| formula | space group | system | method | remark | result |
|---|---|---|---|---|---|
| P21/c ZrO2 with 6.25% of the cations replaced by Nd, charge-balanced by O vacancies at 1.56% site concentration | - | clamped to the polar phase's (111) plane at 0% biaxial strain, in its own lowest orientation, one quasi-random Zr30Nd2O63 cell | r2SCAN+rVV10 | - | Bader charge of Nd (average) 2.19 e |
| a-Ga2O3 | - | Ga atom (bonded to 4 O and 1 H; to 4 O without the defect; 1.78 Å from the defect) at interstitial H (charge -1; as H on metal; nearest metals Ga at 1.6 Å, Ga at 1.8 Å, Ga at 2.8 Å, Ga at 2.9 Å and Ga at 3.0 Å) | r2SCAN | not checked against measurements; a learned potential made the glass; usually not the lowest form at this charge; without the cell's charged background, about 0.2 eV higher per unit of positive charge; with the core hole its sign may differ | ΔEB(Ga 1s, initial state) with respect to the pristine-film Ga average -0.34 eV; initial-state contribution to the Ga 1s binding energy shift, referenced to the same atom with no defect present -0.25 eV |
| a-SiO2 terminated by OH at an areal density of 4.1 nm⁻² | - | band of the bend of CH bonded to two C and Hf (mixed with the C-C stretch of CH bonded to two C and Hf; antisymmetric deformation of CH3 bonded to N; the highest in wavenumber of 6 such; 3 modes per cell) at the reacting site before the step O-H* + (O)2Hf(C5H5)(NMe2)* → (O)3Hf(C5H5)* + HNMe2 (earlier: HfCp(NMe2)3 binds at O-H and loses NMe2 as HNMe2, then the grafted group loses NMe2 as HNMe2 to another O-H), 1.5 nm² cell | PBEsol | such values missed their lab check in r2SCAN+rVV10; one small patch, and a learned potential made the glass | intensity-weighted band centre (harmonic) 1416 cm^-1 |
| titanium diboride (TiB2) | P6/mmm | Mg-on-Ti substitution | r2SCAN | - | Mg Bader charge 1.68 e; magnetic moment on the Mg atom 0 μ_B; trace of the relaxation volume tensor 1.8 Å^3; shortest Mg-B interatomic distance 2.39 Å; shortest Mg-Ti interatomic distance 3.02 Å |
| titanium monosilicide (TiSi) | Pnma | Nb-on-Ti substitution | r2SCAN | not checked against measurements | heat of solution of niobium (references: bulk Nb and bulk Ti) 0.25 eV |
| mono-Cl-terminated Si(100)-(2×1) (one Cl bonded to each dimer atom) | - | etch step (*Si)2(*SiCl)SiCl + Cl(g) → (*Si)(*SiCl)SiCl2 + *Si• (Cl• breaking the Si-Si back bond; biaxially strained by +2%), 1.23 nm² cell | HSE06-D3(BJ)//r2SCAN+rVV10 with a CCSD(T) cluster correction | this method missed its lab check on barriers; a barrierless path may exist; semilocal DFT tends to lower or remove radicals' barriers; the saddle may be that of another motion; without the halogen atom's spin-orbit coupling | transition state energy with respect to the separated reactants 0.02 eV |
| H-terminated 4H-SiC(000-1) | - | reaction NH2(g) + H* → NH3(g) (abstraction by a radical) at a surface C atom, 0.98 nm² cell | HSE06-D3(BJ)//r2SCAN+rVV10 | its k-points omit Γ, so the gap may be too wide | lowest unoccupied energy level of the product slab with respect to vacuum, without any gaseous by-product -2.70 eV |
| vanadium aluminium carbide (V2AlC) | P63/mmc | diffusion of interstitial N | r2SCAN+rVV10 on rescaled r2SCAN geometries | not checked against measurements | classical (001) in-plane migration barrier (no ZPE) 2.05 eV; diffusion barrier in the (001) plane with r2SCAN zero-point correction 2.02 eV |
| shorted metal-ferroelectric-metal structure of Pca2_1 Hf0.5Zr0.5O2(001) with Ti-terminated TiN(111) as top and bottom electrodes | - | 8 cation planes thick, ordered alloy, rock-salt TiN strained to fit the film, abrupt single-domain model, polarization counted from cubic fluorite, polarized from bottom to top, with one added O atom between cation planes 7 and 8 from the bottom, one per 79 Å², neutral cell | r2SCAN+rVV10 | not checked against measurements; the added atom left the layer that it was put in; the film became distorted at an interface | formation energy of the added O, relative to O2 at 0 K, uncorrected -4.93 eV; number of electrons donated by the defect to the bottom electrode's own atoms (Bader analysis) -0.03; Bader electron transfer ΔN (defect → top-electrode atoms) 0.02; Bader charge of the added O -1.29 e |
| beta-trisilicon tetranitride | P63/m | Hf-on-Si substitution paired with a Mg-on-Si substitution, charge -1, spin 1/2, about Cs symmetry, nucleus: Hf with 5 N at 1.98 to 2.64 Å, part of the defect, 1.98 Å from the atom with the most spin | r2SCAN on HSE06 geometries | - | spin-up minus spin-down electron count in the atom's Voronoi cell -0.007 electrons |
| Pd(111) with 1.0×10¹⁴ F/cm² on its terrace | - | etch step *Pd + *F → PdF(g) (the Pd is an adatom, and takes F from the terrace), 1.05 nm² cell | RPBE//r2SCAN+rVV10 | not checked against measurements; a higher saddle may lie on the way; its electronic state is in doubt | activation barrier 0.03 eV; energy barrier of the back reaction from the adsorbed products 0.31 eV |
| amorphous In-Ga oxide (In:Ga = 3:1) | - | O atom (bonded to 3 In; 3.77 Å from the defect) at an O vacancy holding one H (charge -1; as H on metal; the missing O was bonded to 3 In and 1 Ga; nearest metals In at 2.1 Å, In at 2.2 Å, Ga at 2.5 Å, In at 2.7 Å and In at 3.6 Å) | HSE06 on r2SCAN geometries | such values missed their lab check; a learned potential made the glass; it may ionize in a larger cell; metals trap two of the electrons, and in HSE06 such forms are almost never as stable as charge +1 | electric quadrupole coupling constant C_Q of the O-17 nucleus 4.18 MHz |
| clean TiN(100) | - | F atom (in F5W; bonded to W) of the adsorbed product of the step WF6 → WF5* + F*, coverage 0.86 per nm² | r2SCAN ΔSCF on r2SCAN+rVV10 geometries | its lab check passed, but had no case like this; the program warned about the relaxation's electronic state; the product may have lower forms | BE(F 1s) relative to the Fermi edge with single-line experimental calibration 684.01 eV |
| TiSi2O6 (amorphous) | - | reaction Si-O + H2O → Si-OH + H-O of one molecule with one Si-O bond, at one 1.61 Å bond picked for a low transition state, with the attacked Si bonded to 4 O, and the leaving O to 1 Si and 2 Ti at angles of 111° and 138° to the bond, before the molecule comes | r2SCAN+rVV10 | a learned potential made the glass | q_Bader(attacked Si) 3.25 e; Bader charge on the leaving O atom -1.45 e |
| reaction Al(CH3)3* → Al(CH3)2* + CH3* on Al-terminated RuAl(100) precovered with 3.1 (Cp) per nm² | - | 1.61 nm² cell | optB88-vdW//rev-vdW-DF2 | the same calculation in rev-vdW-DF2 missed its lab check on clean surfaces' barriers; the barrier may be far too high, as the path may not begin at the reactant's lowest pose; it binds differently on the clean surface; the clean surface's cell may differ in width | difference in gas-referenced transition-state energy between the covered and clean surfaces (covered − clean) 1.41 eV |
| cubic gallium monoarsenide | - | Cu-on-Ga substitution paired with a Si-on-Ga substitution, charge -1, Cs symmetry, local vibrational mode: the highest of 3 | r2SCAN | - | KE(defect Si)/KE(mode) 0.82; normalized kinetic energy distribution (KED) weight in the mode for a neighboring As atom 2.37 Å away from the defect's Si 0.11; normalized kinetic energy distribution (KED) weight in the mode for a neighboring As atom 2.40 Å away from the defect's Si 0.04; angular deviation from ⟨111⟩ of the motion of the silicon atom in the defect 17 deg |
| bond scission of adsorbed Al(CH3)2F that gives Al(CH3)2* and F* on platinum (111) | - | - | RPBE//rev-vdW-DF2 | a bond is so stretched that an adsorbate may be little more than its pieces; the barrier may be far too high, as the path may not begin at the reactant's lowest pose; a reactant or product has no intact minimum | intrinsic activation energy of the surface step, from the adsorbed reactant 1.50 eV |
| amorphous ternary oxide containing gallium and zinc in a mole ratio of 5 to 1 | - | O atom (bonded to 3 Ga; 3.11 Å from the defect) at interstitial H (charge +1; as a hydroxyl; nearest metals Ga at 2.4 Å, Ga at 2.5 Å, Ga at 2.9 Å, Ga at 3.0 Å and Ga at 3.0 Å) | LAK on r2SCAN geometries | such values missed their lab check; a learned potential made the glass | electric quadrupole coupling constant C_Q of the O-17 nucleus 4.40 MHz |
| clean MgO(100) | - | O atom (bonded to C; accepting an H bond from O) of intact adsorbed hexafluoroacetylacetone (enol), coverage 0.71 per nm² | r2SCAN+rVV10 | at best metastable, as a reacted form is lower; a bond of the surface opens | O–C bond length 1.27 Å; d(H···A) of the H-bond accepted from O 1.39 Å; z − z(top heavy atom of the adsorbate-free surface) 3.1 Å |
| O3 on clean tetragonal SrTiO3(001) with an outermost SrO layer | - | coverage 0.83 per nm², intact | r2SCAN+rVV10 | the real surface's reconstruction is left out; at best metastable, as a reacted form is lower in r2SCAN+rVV10 | energy of adsorption, negative when adsorption is favorable -1.57 eV |
| SiO2 layer on the 4H-SiC(11-20) surface | - | Si atom (bonded to 2 O at 1.56 to 1.65 Å, 1 H at 1.81 Å and 1 C at 1.82 Å; 2.2 Å from the defect's centre; 0.8 Å into the amorphous SiO2 from the interface) at an O vacancy (charge +2; 0.6 Å into the amorphous SiO2 from the interface) in a stack | r2SCAN ΔSCF on HSE06 geometries | atoms' shifts narrowly missed their lab check; one small model of the interface; a final state kept from drawing electrons into an empty level; the frozen core made Si's shifts 12% too large in test molecules | EB(Si 2p, with defect) − EB(Si 2p, same atom without defect) 1.57 eV |
| SiI3CH3 adsorbate on Mo5Si3(110), Si-terminated | - | - | detailed balance with unit sticking on optB88-vdW//rev-vdW-DF2 | the same calculation in rev-vdW-DF2 missed its lab check on binding energies | log10 of the rate constant for desorption in s⁻¹ at 200 °C 8.3; log10 of the rate constant for desorption in s⁻¹ at 300 °C 9.8; log10 of the rate constant for desorption in s⁻¹ at 400 °C 10.9 |
| amorphous Ga-Zn oxide (Ga:Zn = 2:1) | - | O atom (bonded to 3 Ga; 2.90 Å from the defect) at interstitial H (charge -1; as H on metal; nearest metals Ga at 1.5 Å, Ga at 2.5 Å, Ga at 2.8 Å, Ga at 3.0 Å and Ga at 3.1 Å) | LAK on r2SCAN geometries | such values missed their lab check; a learned potential made the glass; usually not the lowest form at this charge | electric quadrupole coupling constant C_Q of the O-17 nucleus 5.01 MHz |
| otherwise unpassivated InP(110) surface | - | reaction H* + H* → H2(g) (recombinative desorption) at two bonded surface atoms (In-H and P-H), 1.47 nm² cell | r2SCAN+rVV10 | not checked against measurements | reaction energy to the separated products 0.28 eV; E_rxn, adsorbed final state, no desorption 0.18 eV; E_des of the gaseous product 0.10 eV |
| CoSi | P213 | free-standing 0.62 nm thick (110) film, 12 atomic layers, both faces Si-terminated and cut 0.58 Å above the next Co/Si layer, with 3.7 F atoms/nm² adsorbed in an ordered layer on the top face | PBEsol on rescaled r2SCAN geometries | not checked against measurements | adsorption energy per F atom relative to ½ F2 (negative = bound, no ZPE) -3.81 eV |
| ZrN | Fm-3m | in biaxial tension in (111), equal strains in the plane, free along its normal | r2SCAN | past the first instability in r2SCAN | lowest Christoffel eigenvalue ρv² over all propagation directions (12% biaxial strain) 45.9 GPa; lowest Christoffel eigenvalue ρv² over all propagation directions (14% biaxial strain) 25.9 GPa; lowest Christoffel eigenvalue ρv² over all propagation directions (16% biaxial strain) 8.1 GPa |
| hafnium zirconate (HfZrO4) | Pc | O self-interstitial, net spin 0 μB at charge 0 and 1 μB at charge -1 | HISS + one-dimensional multiphonon theory with HSE06 coupling | a lower electronic state was found; one charge is never the lowest (negative U); from an extrapolated curve; such values missed their lab check badly, and real capture can be far faster | electron capture cross-section σn at 300 K via direct multiphonon emission, defect charge q = 0 before capture 3.5e-18 cm² |
| amorphous mixed oxide of indium, gallium and zinc in the atomic proportions 1:4:1 | - | O atom (bonded to 2 Ga and 1 Zn; 2.53 Å from the defect) at an O vacancy holding two H (charge +2; as one H on metal and a hydroxyl; the missing O was bonded to 2 Ga and 1 Zn; nearest metals Ga at 1.8 Å, Ga at 1.9 Å, Zn at 2.6 Å, Ga at 2.9 Å and Ga at 3.7 Å) | HSE06 on r2SCAN geometries | such values missed their lab check; a learned potential made the glass | electric quadrupole coupling constant C_Q of the O-17 nucleus 5.59 MHz |
| molybdenum monocarbide (MoC) | P-6m2 | (0001) slab, WC-type structure, 16.9 Å slab, with a stepped cut in a cell of 5.82 × 5.82 Å at 60°, on one of the slab's two faces, for the C atom 0.02 Å below the outermost atom | r2SCAN | - | Bader charge -0.68 e; minimum C-C distance 1.367 Å |
| reaction Rh(EtCp)(chd)* → Rh(cyclo[CH2CHCHCHCHCH])(EtCp)* + H* on Rh(111) precovered with 10.2 H per nm² | - | 1.57 nm² cell, chd: 1,3-cyclohexadiene | optB88-vdW//rev-vdW-DF2 | the same calculation in rev-vdW-DF2 missed its lab check on clean surfaces' barriers; any barrier to entering the layer is left out | TS energy vs. gas-phase reactant -0.62 eV |
| aqueous conversion of [Co(C6H12NO4)(H2O)2]⁺ (distorted octahedral, quartet, ligand bound by 2 alcohol OH, 1 amine N and 1 carboxyl O, protonated at coordinated alcohol O ×2) to [Co(C6H12NO4)(H2O)]⁺ (trigonal bipyramidal, quartet, ligand bound by 2 alcohol OH, 1 amine N and 1 carboxyl O, protonated at coordinated alcohol O ×2) | - | balanced by liquid water; ligand, in any protonation state: bicinate | ωB97M-V/SMD//B3LYP-D4 with no outer waters | not checked against measurements | standard Gibbs energy change at 25 °C 11.6 kJ/mol |
| cubic BAs | F-43m | Au on B's site | HSE06 | - | highest thermodynamically stable charge state 1 e |